First-principles data

the gas-phase dissociative electron attachment e⁻ + SeH(NEtMe) → Se(NEtMe) + H⁻ was studied in ωB97M-V//ωB97X-D3(BJ) (remark: not checked against measurements), where its minimum energy thermochemically required for the reaction at 0 K equals 1.95 eV.

Within transition-state theory on HSE06-D3(BJ)//r2SCAN+rVV10 with a ωB97M-V cluster correction, the etch step (*C)3SiH + H2O(g) → (*C)2SiH(OH) + *CH (H2O breaking the Si-C back bond) on 4H-SiC(0001) surface with each topmost Si atom terminated by one H atom (0.98 nm² cell) (remark: r2SCAN+rVV10 missed its lab check on barriers; on the hexagonally stacked one of this polytype's two terraces) is found to have a log10 of the reaction rate per free site in s⁻¹ from the gas phase at 1 Torr and 25 °C of -37.3, a log10 of the reaction rate per free site in s⁻¹ from the gas phase at 1 Torr and 250 °C of -20.4, a log10 of the reaction rate per free site in s⁻¹ from the gas phase at 1 Torr and 600 °C of -11.4 and a log base 10 of the per-second reaction rate constant of the adsorbed species at 25 °C of -31.3.

Re on Si's site in β-Si3N4 (P63/m) (in its lowest form at each charge) was studied in DFT-HSE06 (remark: not checked against measurements), where its ε(0/-1) − E_v equals 3.47 eV, its pressure derivative of the (0/-1) level position above the valence-band maximum equals 4 meV/GPa and its d[E_C − ε(0/-1)]/dP equals 10 meV/GPa.

Within LDA on r2SCAN geometries, the CTB on (111) in C (Fd-3m) (with 2×10²⁰ free holes per cm³) (remark: not checked against measurements) is found to have a planar fault energy of 107 mJ/m².